PBEsol run on InN (F-43m, #216), (110) slab, 14.1 Å film finished: average nearest-neighbor distance ⟨dNN⟩ = 2.125 Å, geometric slab thickness excluding atomic radii = 12.42 Å, closest atom–atom distance = 2.054 Å
PBEsol run on InAlP2 (Cm), (010) surface, 6.0 Å film finished: surface energy = 0.80 J/m^2
HSE06@PBE run on luzonite-type In0.25Ga0.75P (P-43m, #215) finished: theoretical band gap = 2.07 eV
MACE-MPA-0 (machine-learned potential) run on Ga2AsBi (R3m), Sn substituting for As, 1 in 13 finished: substitution energy E_sub = 0.50 eV
PBE run on CoAl6 (Immm, #71) finished: unit-cell parameter a = 2.818 Å, unit-cell edge length b = 3.764 Å, c = 19.67 Å, density = 3.515 g cm⁻³, average nearest-neighbor distance ⟨dNN⟩ = 2.642 Å, closest atom–atom distance = 2.489 Å
PBEsol run on willemite-II Si3N4, oxygen-on-nitrogen substitution (O_N), 3.12% O finished: unit-cell parameter a = 6.464 Å, average distance from the dopant site to its 3 nearest neighbors = 1.824 Å, volumetric strain based on volume per atom = 0.339 %
PBE run on InGaAl2O6 (Cm) finished: reciprocal of the direction-averaged inverse hole effective mass = 4.840 m0
PET-OMat-S+D3(BJ) (machine-learned potential) run on GaAl4As5 (Imm2) finished: modulus of rigidity (Hill average) = 39.75 GPa, modulus of elasticity (Hill average) = 100.7 GPa, VRH Poisson's ratio = 0.267, Vickers hardness HV from an empirical formula = 6.003 GPa, polycrystalline longitudinal elastic wave velocity vl = 5.574 km s⁻¹, isotropic aggregate VS = 3.144 km s⁻¹